Calculated properties

MgHfZrAg (P4mm) | PET-OMat-S (machine-learned potential) (remark: without LO-TO splitting) | highest zone-center phonon frequency 214 cm-1
TaPtAl (I4mm) | PET-OMat-S (machine-learned potential) (remark: without LO-TO splitting) | highest zone-center phonon frequency 345 cm-1
monoclinic As2STeSe (#10) | rVV10 (remark: without LO-TO splitting) | highest zone-center phonon frequency 229 cm-1
Mg2SnS3O (Cm), +5.4% shear strain between [001] and [010] | PET-OMAD-S (machine-learned potential) (remark: without LO-TO splitting) | highest zone-center phonon frequency 550 cm-1
monoclinic ordered Sr$_{2.5}$Ca$_{0.5}$Ag$_{2}$Hg (C2/m) | PBEsol (remark: without LO-TO splitting) | highest zone-center phonon frequency 155 cm-1
rhombohedral silver gallium telluride (R3m), fixed AgInTe$_{2}$ cell | HSE06 (remark: without LO-TO splitting) | highest zone-center phonon frequency 218 cm-1
cubic LiHfIrSn (F$\bar{4}$3m) | PET-OMAD-S (machine-learned potential) (remark: without LO-TO splitting) | highest zone-center phonon frequency 369 cm-1
cubic Laves phase NbCr$_{2}$, +1.6% uniaxial deformation along [001] | r²SCAN (remark: without LO-TO splitting) | highest zone-center phonon frequency 405 cm-1
HfRh2Zn (Fm-3m) | PBEsol (remark: without LO-TO splitting) | highest zone-center phonon frequency 191 cm-1
tetragonal Au$_{3}$AgZn$_{2}$ (P4/mmm) | r²SCAN (remark: without LO-TO splitting) | highest zone-center phonon frequency 169 cm-1
trigonal AuSnAs (P3m1) | PBEsol (remark: without LO-TO splitting) | highest zone-center phonon frequency 136 cm-1
tetragonal BSi$_{2}$P (I$\bar{4}$2d) | PBEsol (remark: without LO-TO splitting) | highest zone-center phonon frequency 762 cm-1
cubic NbW (Fd$\bar{3}$m), -3% uniaxial deformation along [001] | r²SCAN (remark: without LO-TO splitting) | highest zone-center phonon frequency 257 cm-1
Sb3GaP4 (P3m1) | PBEsol (remark: without LO-TO splitting) | highest zone-center phonon frequency 401 cm-1
MgZn7O8 (P3m1) | PBEsol (remark: without LO-TO splitting) | highest zone-center phonon frequency 544 cm-1
rhombohedral BAl$_{3}$AsSb$_{3}$ (R3m) | PBEsol (remark: without LO-TO splitting) | highest zone-center phonon frequency 544 cm-1